Simulation summary

With PBEsol, we obtain for the polar Pca2₁ phase of ZrO2 with 12.5 cat.% Tm and compensating vacancies on 3.12% of O sites (stress-free, one Zr28Tm4O62 SQS, monodomain, 1 = long axis, 3 = polarization direction with fluorite as the nonpolar reference) (remark: not checked against measurements) a d31 of 2.5 pm/V, a d32 of -4.0 pm/V, a d15 of -1.4 pm/V and a d24 of 24.5 pm/V.

Calculations on gaseous TiCl2I (name: dichloroiodotitanium) with CCSD(T)//ωB97X-D3(BJ) (remark: not checked against measurements) yield an EA_ad of 2.18 eV.

With CCSD(T)//ωB97X-D3(BJ), we obtain for the loss of H⁻ from TiH3Cl on gas-phase electron attachment to leave neutral TiH2Cl (remark: not checked against measurements) a thermodynamic threshold (T = 0 K) of 1.64 eV.

With r²SCAN+rVV10, we obtain for atomic Cl on hydroxylated m-HfO2(001) (7.6 bridging OH/nm²) (θ = 0.95 nm⁻²) an E_def(surface) of 0.56 eV, an interaction term of the adsorption energy, with adsorbate and surface in their deformed geometries of -1.96 eV, a nonlocal correlation contribution to the adsorption energy (dispersion) of -0.17 eV, a ΔZPE of adsorption of 0.03 eV and an ω_max of the adsorbate (harmonic) of 242 1/cm.

Calculations on HfO2 in the polar orthorhombic Pca2_1 structure with Al replacing 6.25% and Ce replacing 3.12% of the cations, charge-balanced by vacancies on 1.56% of the O sites (zero external stress, single Hf29Al2CeO63 SQS cell, concerted ferroelectric switching via tetragonal geometry) with r²SCAN+rVV10 (remark: not checked against measurements; the tetragonal structure is distorted) yield a polarization reversal barrier of 51.0 meV per formula unit, an energy difference between the reversed and initial states at fixed dopant positions of 19.3 meV per formula unit and a spontaneous polarisation along c, taken as half the switched charge of 46.0 μC/cm2.

With transition-state theory on ωB97M-V//PBE0-D3(BJ), we obtain for the gas-phase reaction Cd(OEt)2 → CdH(OEt) + MeCHO (remark: not checked against measurements) a log10 of the first-order rate coefficient at the high-pressure limit, in s⁻¹, at 200 °C of -2.1, a log10 of the first-order rate coefficient at the high-pressure limit, in s⁻¹, at 300 °C of 0.6 and a log10 of the first-order rate coefficient at the high-pressure limit, in s⁻¹, at 400 °C of 2.5.

With r²SCAN ΔSCF on r²SCAN+rVV10 geometries, we obtain for an O atom (bonded to C, and to Mo of the surface) of intact adsorbed Mo(CO)6 on adsorbate-free Mo(110) (θ = 0.89 nm⁻²) (remark: not checked against measurements; partly dissociated, with a bond stretched by over 18%) a core-level shift (CLS) of O 1s, after addition of the surface's pre-adsorption work function, with respect to O bound to C in the free hexacarbonylmolybdenum(0) molecule of -4.12 eV, an initial-state part of the O 1s shift (relative to O bonded to C in gaseous hexacarbonylmolybdenum, after adding the adsorbate-free surface's work function) of -1.13 eV and a final-state (screening) part of the O 1s shift (relative to O bonded to C in gaseous hexacarbonylmolybdenum, after adding the adsorbate-free surface's work function) of -2.99 eV.

With PBEsol + Boltzmann transport with electron-phonon scattering, we obtain for hexagonal WC (remark: the same calculation in r2SCAN missed its lab check on Hall coefficients for a constant mean free path) an ordinary low-field Hall coefficient R_H for B ∥ a at 295 K (negative for electrons) of 10.9 ×10⁻¹⁰ m³/C, a 295 K low-field ordinary Hall coefficient (B along c, electrons negative, holes positive) of 16.9 ×10⁻¹⁰ m³/C, a direction-averaged initial slope dρ_H/dB of the ordinary Hall resistivity at 295 K (negative if electron-like) of 12.9 ×10⁻¹⁰ m³/C and a phonon-limited μ_H at 295 K (from directional averages) of 120 cm2/V·s.

Calculations on interstitial B segregated to the Al3Sc(111)/α-quartz SiO2(0001) interface with O termination of the SiO2 (area per solute 0.87 nm², supercell with 3:4 surface cells, rotation angle 30°, in-plane strains in SiO2 of 1.7% and 1.7%) with RPBE (remark: the same calculation in r2SCAN missed its lab check; an idealized interface, with no sites tried inside the SiO2; the partner has distorted; a lower structure may exist; the conductor would break within itself first; the fracture surfaces are metastable; the bare oxygen-rich face may have a lower form) yield a Rice-Wang ΔW_sep per solute, solute retained on the cleaved Al3Sc surface (< 0 embrittling) of 0.48 eV.

With HSE06-D3//r²SCAN+rVV10, we obtain for SiCl4 at the β-Si3N4(0001) surface with Cl and NH densities of 6.0 and 6.0 per nm² (non-dissociative adsorption, θ = 0.67 nm⁻²) (remark: not checked against measurements) an E_slab+ads − E_slab − E_ads,free of -0.41 eV.

With LAK with a full core hole on r²SCAN geometries, we obtain for an O atom (neighbours Zn at 1.89 Å (which has 4 O), In at 2.06 Å (5 O), In at 2.14 Å (5 O), In at 2.52 Å (6 O); 3.4 Å from the defect) at an O vacancy (charge 0; the missing O was bonded to 2 In, 1 Ga and 1 Zn; nearest metals In at 1.5 Å, In at 1.7 Å, Ga at 2.3 Å, Zn at 2.9 Å and Ga at 3.4 Å) in amorphous In-Ga-Zn oxide (In:Ga:Zn = 3:1:2) (1 eV broadening, energy scale calibrated to ZnO's measured peak) (remark: such values missed their lab check; a learned potential made the glass; includes a lasting rearrangement of the glass) a leading-edge position of the O K-edge XAS at σ_abs = 0.25 Mb of 531.40 eV, an O K-edge XAS centroid (528–548 eV) of 538.60 eV, a position of the 1st of 4 absorption peaks at the O K edge of 533.7 eV, a position of the 2nd of 4 oxygen K-edge absorption peaks of 537.6 eV, an energy of the 3rd of 4 peaks in the O K-edge XAS spectrum of 540.6 eV and a location of the 4th of 4 maxima in the O K-edge absorption cross-section of 547.2 eV.

With ωB97M-V/SMD//B3LYP-D4, we obtain for the second transition state in the aqueous cleavage of the Al-N bond of Al(OH)2(H2O)-NHAl(OH)2(H2O) (a cluster model of AlN) by two HF (3 further explicit waters, etchant at 1 mol/L, its parts already together, a path on which the metal first binds the new group; at this point: Al-F forms) an Al-N Wiberg bond order (bond to the leaving group) of 0.45, an IAO-derived charge of the aluminum center of 1.53 e, a leaving N atom charge (IAO) of -1.06 e and a Wiberg bond index (WBI) for the incipient Al–F bond of 0.13.

Calculations on the elementary step *HCl → *Cl + *H on the Al/Co-terminated (110) surface of CoAl with rev-vdW-DF2 (remark: this method missed its lab check; the saddle is mainly another motion than the bond's breaking) yield a forward barrier E_a,fwd, referenced to the adsorbed reactant of 0.02 eV and an E_TS relative to the gas-phase reactant of -0.24 eV.

Calculations on antisite Ni on the Si sublattice in NiSi2 (space group Fm-3m) with LAK + defect scattering theory (remark: not checked against measurements; the real crystal may never be dilute in its defects) yield a specific residual resistivity (dilute limit) of 15.5 μΩ cm per at.%.

Calculations on gaseous P(SH)⁺ (doublet, cation of: (sulfanyl)phosphorus) with ωB97X-D3(BJ) yield a distance between P and S of 1.944 Å.

With ωB97X-D3(BJ), we obtain for the gas-phase reaction HfI4 + Si(OH)(OSiH3)3 → Hf(OSi(OSiH3)3)I3 + HI (second reactant: a molecular model of a lone silanol; surface modeled: silica) a ΔS_rxn at 298 K and 1 bar of -43.4 J/(mol K) and a ΔZPVE from reactants to products of -10.6 kJ/mol.

With B3LYP-D4/C-PCM, we obtain for the first intermediate in the aqueous cleavage of the Ge-O bond of Ge(OH)2F-OSiH3 (a cluster model of SiGe's oxide) by HF (3 further explicit waters, etchant at 1 mol/L, associative path; at this point: adduct) a Ge–O_LG distance (LG: leaving group) of 1.783 Å.

With r²SCAN-D4/SMD//B3LYP-D4, we obtain for the Si–N bond-breaking reaction between OH⁻ and a cluster mimicking silicon nitride (SiF3-N(SiH3)2) under aqueous conditions (extra explicit waters: 3, etchant: 1 M, mechanism: associative) (remark: this method missed its lab check; no saddle was found, so a constrained structure stands in for it; in ωB97M-V/SMD it lies below a neighboring minimum, so is no barrier from that side) a ΔG‡(TS1) vs. separated reactants (Si–O formation + H transfer, 25 °C) of 30.8 kJ/mol.

With optB88-vdW//rev-vdW-DF2, we obtain for the reaction Ir(C2H4)(acac)* → Ir(acac)* + C2H4* on Ir(211) (acac: acetylacetonate) (remark: the same calculation in rev-vdW-DF2 missed its lab check; DFT didn't follow the whole path) a forward barrier E_a,fwd, referenced to the adsorbed reactant of 0.36 eV.

With rev-vdW-DF2//r²SCAN+rVV10, we obtain for SiF4 adsorbed on hydroxylated m-ZrO2(-111), 4.5 bridging OH nm⁻² (non-dissociative adsorption, θ = 0.75 nm⁻²) (remark: not checked against measurements; a bond of the surface opens) an E_slab+ads − E_slab − E_ads,free of -2.03 eV.

Calculations on a Si dangling bond (backed by two Si and one O) near the interface of HfO2 on Si(001) (0.6 Å into the Si from interface 2, the lower (001) face of Si against HfO2, total charge 0, reaction: Si• + H2 → Si-H + H) with RPBE (remark: one path at one site in one model; the released atom ends up bonded, not free; the same calculation in HSE06 missed its lab check) yield a ΔE_IS vs. DB⁰ + H2(g) of 0.54 eV, an E_TS − E(DB⁰) − E(H2, gas) of 1.29 eV, a relative energy of the final state (zero: separated neutral dangling bond and H2 gas molecule) of 0.49 eV and an energy of the separated products relative to the separated reactants of 1.19 eV.

With LAK on r²SCAN geometries, we obtain for a Ga atom (bonded to 4 O; to 5 O without the defect; 2.64 Å from the defect) at interstitial H (charge +1; as a hydroxyl; nearest metals Ga at 2.5 Å, Ga at 2.6 Å, In at 2.7 Å, Ga at 2.7 Å and In at 2.9 Å) in amorphous oxide of In and Ga in the atomic ratio 1:2 (remark: such values missed their lab check; a learned potential made the glass; includes a lasting rearrangement of the glass; the sign means little, as η is near 1) a C_Q (e²qQ/h) of ⁷¹Ga of 13.7 MHz.

Calculations on heavily doped SiGe (F-43m) with 3.12% substitution of Si by B ([B] = 7.3×10²⁰ cm⁻³) (atomically ordered alloy, neutral dopants on a regular lattice, r2SCAN cell of the dopant-free crystal, SOC off) with HSE06 on r²SCAN geometries (remark: not checked against measurements) yield a hole–dopant scattering potential (rms matrix element × cell volume) for states 0.57 Å⁻¹ apart and 0.34 eV from the band edge of 30 eV Å³.

Calculations on the polar dissociation of an isolated MoO2Cl(OH) molecule to MoOCl(OH)⁺ and O⁻ by electron impact with PBE0-D3(BJ)//ωB97X-D3(BJ) (remark: not checked against measurements) yield a thermodynamic threshold (T = 0 K) of 13.34 eV.

With ωB97M-V/SMD//B3LYP-D4, we obtain for the Si–N bond-breaking reaction between HF2⁻ and a cluster mimicking silicon nitride (Si(NH2)2F-NHSiH3) under aqueous conditions (plus 3 explicit H2O, etchant conc. 1 M, proceeding associatively on a path other than the lowest found) (remark: this method missed its lab check; ωB97M-V's Si-N barriers are far below those from measured etch rates) a Gibbs energy of activation at 25 °C taken as the largest increase from the reactants or any preceding minimum of 67.8 kJ/mol.

Calculations on Sb_In at the (111) intrinsic stacking fault in InSb (space group F-43m) (in the q = 0 charge state) with r²SCAN (VASP) yield a relaxation volume far from the fault of 14.8 Å3.

With a mean-field microkinetic model on optB88-vdW//rev-vdW-DF2 (worse than guessing on published processes), we obtain for thermal ALD of TaSi2 on Si-terminated TaSi2(10-12) from TaBr5, then SiH3CH3 (doses: 10 Pa for 2 s then 100 Pa for 10 s, with 5 s purges) (remark: this model missed its lab check; some by-products' volatility is assumed; saturation is unsure, as dense layers rebuild the surface; no growth of TaSi2, with solid C favoured; that may be false, as this functional puts deposition too far uphill) a net per-cycle Si growth at 300 °C of 0.00 atoms/nm² and a net per-cycle Ta growth at 300 °C of 0.00 atoms/nm².

With PBEsol, we obtain for the (553) surface plane of Rh (space group Fm-3m) (non-reconstructed, misoriented from the (111) plane) (remark: not checked against measurements) a work function Φ of 5.01 eV. When Rh (fcc, Fm-3m) is measured, the work function is 4.98 eV (298 K).

With HSE06, we obtain for In on Hf's site near the interface of amorphous HfO2 on amorphous InGaZn4O7 (1.1 Å into the amorphous HfO2 from interface 1, at a site bonded to 7 O) (remark: one site in one model; shallow levels aren't counted) a lowest-formation-energy charge state with the Fermi level at the valence band edge of amorphous InGaZn4O7 of 0.00 e and a q at E_F = E_CBM of amorphous InGaZn4O7 of -1 e.

Calculations on Ti on W's site beside O on Se's site in free-standing monolayer 2H-WSe2 with HSE06 (remark: the spin is unsure; may be a broken-symmetry spin state; such sites, shapes and spins missed their lab check) yield a net spin magnetic moment (q = 0) of 0.0 μB.

With rev-vdW-DF2, we obtain for the (111) surface of Ni2Si (space group Pnma) (outer planes as cut: Ni/Ni/Ni/Ni at depths of 0.0/0.2/0.3/0.4 Å, axes: 5.0 × 3.7 × 7.0 Å) (remark: not checked against measurements) a surface energy γ (at mid-range chemical potentials) of 2.64 J/m2, a surface energy γ (Si-poor limit) of 2.43 J/m2 and a surface energy γ (Si-rich limit) of 2.86 J/m2.

Calculations on an O vacancy near the interface of amorphous HfO2 on amorphous InGa3Zn2O8 (4.4 Å into the amorphous HfO2 from interface 1, at a site bonded to 3 Hf) with HISS (remark: one site in one model; shallow levels aren't counted; the defect moves or rebonds away from this site; a lower structure may be missing) yield a stable charge state across the a-InGa3Zn2O8 band gap of 2 e.